Calculated properties

We ran DFT (LDA) on a neutral Ca-on-Ti antisite in CaTiO3 (R-3) (40-atom cell, from the pure elements) (remark: doubtful: it includes the strain energy of another functional's geometry) and found that its formation enthalpy is 6.47 eV.

We ran r²SCAN+SOC on a neutral Ba-on-Na antisite (8-fold site) in Na16Ba6N (Im-3m) (46-atom cell, from the pure elements) (remark: doubtful: it includes the strain energy of another functional's geometry) and found that its formation enthalpy is 0.33 eV.

We ran DFT (r2SCAN) on neutral H at an interstitial site in SrPtSb (P-6m2, no. 187) (24-atom cell, from the pure elements) and found that its formation enthalpy is 0.08 eV.

When a neutral Al antisite on the Ga site (site 1 of 2) in Ga4Al3As7 (P1, no. 1) (42-atom cell, from the pure elements) is calculated with SOGGA11 (remark: doubtful: it includes the strain energy of another functional's geometry), the formation enthalpy is -0.72 eV.

When a neutral vacancy on the S sublattice (site 1 of 2) in TiSn4S2Se8 (P3m1, no. 156) (45-atom cell, from the pure elements) is calculated with SCAN+rVV10 (remark: doubtful: it includes the strain energy of another functional's geometry), the formation enthalpy is 1.59 eV.

We ran hybrid DFT (HSE06) on a neutral Sn-on-Al antisite in Ba3Al2Sn3 (P21/m) (32-atom cell, from the pure elements) (remark: doubtful: it includes the strain energy of another functional's geometry) and found that its formation enthalpy is 0.10 eV.

When a neutral Ga antisite on the Au site in TiAuZnGa (Pmmm, no. 47) (32-atom cell, from the pure elements) is calculated with DFT (LDA) (remark: doubtful: it includes the strain energy of another functional's geometry), the formation enthalpy is -0.26 eV.

We ran optB88-vdW on the neutral Te self-interstitial in Mo4SSe6Te (P3m1, no. 156) (48-atom cell, from the pure elements) (remark: doubtful: it includes the strain energy of another functional's geometry) and found that its formation enthalpy is 3.90 eV.

We ran hybrid DFT (HSE06) on a neutral vacancy on the Nb sublattice in Rb3NbSe3Te (R3m, no. 160) (32-atom cell, from the pure elements) and found that its formation enthalpy is 4.01 eV.

When neutral C at an interstitial site in YZr3N4 (Pm-3m, no. 221) (32-atom cell, from the pure elements) is calculated with DFT (r2SCAN) (remark: doubtful), the formation enthalpy is 3.94 eV.

When a neutral vacancy on the S sublattice (site 1 of 4) in Zn7S4Se3 (Cm, no. 8) (28-atom cell, from the pure elements) is calculated with DFT-PBEsol, the formation enthalpy is 3.67 eV.

When a neutral Ge antisite on the Te site (site 2 of 3) in ordered GeSe0.25Te0.75 (Cm, no. 8) (32-atom cell, from the pure elements) is calculated with DFT-PBEsol (remark: doubtful), the formation enthalpy is 1.24 eV.

When a neutral Ni vacancy (10-fold site) in TiNi12 (I4/mmm) (26-atom cell, Ti-rich) is calculated with MACE-MPA-0 (machine-learned potential), the formation enthalpy is 0.99 eV.

When a neutral vacancy on the I sublattice (next to 2 Ga and 1 Y) in YGaI4 (C2/m, no. 12) (36-atom cell, from the pure elements) is calculated with DFT (LDA) (remark: doubtful: it includes the strain energy of another functional's geometry), the formation enthalpy is 3.17 eV.

When a neutral In-on-Ga antisite (site 5 of 6) in InGa6Sb7 (Cm) (42-atom cell, from the pure elements) is calculated with MACE-MPA-0+D3(BJ) (machine-learned potential), the formation enthalpy is 0.17 eV.

We ran DFT (LDA) on the neutral Bi self-interstitial in Sr4Bi2O (P21/m, no. 11) (28-atom cell, from the pure elements) (remark: doubtful: it includes the strain energy of another functional's geometry) and found that its formation enthalpy is 0.22 eV.

We ran DFT (r2SCAN) on a neutral Mo vacancy in La2GeMoO8 (I-4) (48-atom cell, from the pure elements) and found that its formation enthalpy is 17.36 eV.

We ran DFT (r2SCAN) on a neutral Ga antisite on the Y site in Y2PdGa7 (P-4m2, no. 115) (30-atom cell, from the pure elements) (remark: doubtful: the cell's symmetry or starting geometry may have kept it from a lower structure) and found that its formation enthalpy is 2.94 eV.

When a neutral vacancy on the Sn sublattice (9-fold site) in Pd2Sn (P-62m, no. 189) (27-atom cell, Sn-rich) is calculated with BEEF-vdW (remark: doubtful: it includes the strain energy of another functional's geometry), the formation enthalpy is 1.82 eV.

We ran r²SCAN+rVV10 on a neutral Ni vacancy in Ba2PtNi (R3m) (28-atom cell, from the pure elements) (remark: doubtful: it includes the strain energy of another functional's geometry) and found that its formation enthalpy is 0.14 eV.

We ran hybrid DFT (HSE06) on a neutral vacancy on the Y sublattice (next to 3 As, 1 S and 2 Te) in Y6As3TeS2 (C2/m, no. 12) (36-atom cell, from the pure elements) (remark: doubtful: it includes the strain energy of another functional's geometry) and found that its formation enthalpy is 2.29 eV.

We ran DFT (LDA) on a neutral vacancy on the La sublattice in cubic Laves phase LaAl2 (Fd-3m, no. 227) (24-atom cell, Al-rich) (remark: doubtful: it includes the strain energy of another functional's geometry) and found that its formation enthalpy is 0.64 eV.

When a neutral In-on-Al antisite (next to 6 In and 3 La) in LaInAl (P31m) (27-atom cell, from the pure elements) is calculated with hybrid DFT (HSE06) (remark: doubtful: it includes the strain energy of another functional's geometry), the formation enthalpy is -0.03 eV.

We ran LAK on a neutral Ir vacancy (site 2 of 2) in WTiIr2O8 (Cmm2) (24-atom cell, from the pure elements) (remark: doubtful: it includes the strain energy of another functional's geometry) and found that its formation enthalpy is 0.89 eV.

We ran DFT (LDA) on a neutral As vacancy (site 1 of 3) in In5AlAs6 (P31m) (36-atom cell, from the pure elements) (remark: doubtful: it includes the strain energy of another functional's geometry) and found that its formation enthalpy is 2.88 eV.

When a neutral Se antisite on the Na site (site 1 of 4) in Na4MgSi2Se6 (C2, no. 5) (26-atom cell, from the pure elements) is calculated with rSCAN (remark: doubtful: it includes the strain energy of another functional's geometry), the formation enthalpy is 4.01 eV.

We ran DFT (r2SCAN) on a neutral vacancy on the Cl sublattice in Fr2SiCl6 (Fm-3m, no. 225) (36-atom cell, from the pure elements) and found that its formation enthalpy is 2.93 eV.

When a neutral vacancy on the Si sublattice (next to 3 C and 1 Ge) in Si4C3Ge (Pmn21, no. 31) (32-atom cell, from the pure elements) is calculated with optB88-vdW (remark: doubtful: it includes the strain energy of another functional's geometry), the formation enthalpy is -0.04 eV.

When a neutral Al antisite on the Ni site in NiAl5 (I4/mcm, no. 140) (48-atom cell, Ni-rich) is calculated with hybrid DFT (HSE06) (remark: doubtful: it includes the strain energy of another functional's geometry), the formation enthalpy is 3.36 eV.

When the neutral Ca self-interstitial in CaAg4P2 (Cmmm, no. 65) (35-atom cell, from the pure elements) is calculated with hybrid DFT (HSE06) (remark: doubtful: it includes the strain energy of another functional's geometry), the formation enthalpy is 3.37 eV.

We ran DFT-PBEsol on a neutral Ca antisite on the Ba site in Ba4Sr4Ca5 (P-1, no. 2) (26-atom cell, from the pure elements) and found that its formation enthalpy is -0.02 eV.

We ran DFT (LDA) on a neutral vacancy on the vanadium sublattice (next to 8 Ru) in V5Ru6Si (Cmmm, no. 65) (36-atom cell, from the pure elements) (remark: doubtful: it includes the strain energy of another functional's geometry) and found that its formation enthalpy is 1.99 eV.